compound	space group	case	functional	result	measured
VCoSi	P-62m	-	MACE-MPA-0 (machine-learned potential)	lowest Γ-point phonon frequency excluding acoustic modes (imaginary reported as negative) 118.1 cm-1	-
Cu3AuS2	R32	-	SG4	lowest Γ-point phonon frequency excluding acoustic modes (imaginary reported as negative) 37.89 cm-1; mean high-frequency relative permittivity 12.05; zero-frequency electronic refractive index (directional average) 3.471	-
C22H14N2	P21/c	-	HSE06+D3(BJ)	lowest Γ-point phonon frequency excluding acoustic modes (imaginary reported as negative) 37.27 cm-1	-
CdH2F4	Fddd	-	PET-MAD-S 1.6 (machine-learned potential)	lowest Γ-point phonon frequency excluding acoustic modes (imaginary reported as negative) 33.21 cm-1	-
Pd5Sn	Pmmn	-	PBEsol	lowest Γ-point phonon frequency excluding acoustic modes (imaginary reported as negative) 51.21 cm-1	-
Na2SO4	Cmcm	-	PBEsol	lowest Γ-point phonon frequency excluding acoustic modes (imaginary reported as negative) 31.87 cm-1; mean high-frequency relative permittivity 2.303; zero-frequency electronic refractive index (directional average) 1.518	Na2SO4 (Fddd): refractive index 1.48 (at 589 nm, single value)
urea (CH4N2O)	P-42_1m	at 6 GPa	r2SCAN+D3(BJ)	lowest Γ-point phonon frequency excluding acoustic modes (imaginary reported as negative) -51.86 cm-1	-
Mg4Rh2CoAu	R-3m	-	SevenNet-0 (machine-learned potential)	lowest Γ-point phonon frequency excluding acoustic modes (imaginary reported as negative) 71.08 cm-1	-
ordered Cd0.4Hg0.6S0.6Se0.4	R-3m	-	MACE-MPA-0 (machine-learned potential)	lowest Γ-point phonon frequency excluding acoustic modes (imaginary reported as negative) -95.71 cm-1	-
NbPt2Al5	I4/mmm	-	PBEsol	lowest Γ-point phonon frequency excluding acoustic modes (imaginary reported as negative) 79.69 cm-1	-
Lu2ScAuO6	P-1	-	SevenNet-0 (machine-learned potential)	lowest Γ-point phonon frequency excluding acoustic modes (imaginary reported as negative) 90.05 cm-1	-
Mg2Si	Fm-3m	+2.4% uniaxial strain along [111]	PBEsol	lowest Γ-point phonon frequency excluding acoustic modes (imaginary reported as negative) 251.9 cm-1	-
LiAuAl2Se4	I-42m	-	BLYP	lowest Γ-point phonon frequency excluding acoustic modes (imaginary reported as negative) 24.60 cm-1	-
SrMgGe4	P6/mmm	-	PBEsol	lowest Γ-point phonon frequency excluding acoustic modes (imaginary reported as negative) -44.18 cm-1	-
Ta7Mo	Pmmm	-	MACE-MPA-0 (machine-learned potential)	lowest Γ-point phonon frequency excluding acoustic modes (imaginary reported as negative) 64.36 cm-1	-
ordered Sn0.5Ge0.5C5	P3m1	-	GFN1-xTB (tight binding)	lowest Γ-point phonon frequency excluding acoustic modes (imaginary reported as negative) 35.32 cm-1	-